DFT results

When V$_{5}$S$_{4}$ in #87 is calculated with GGA-PBE, the calculated density is 4.99 g/cm³, the decomposition energy (negative if stable) is -44 meV atom⁻¹, the atomisation energy per atom is 5.28 eV/atom and the DOS(E$_{F}$) is 0.65 per eV per atom.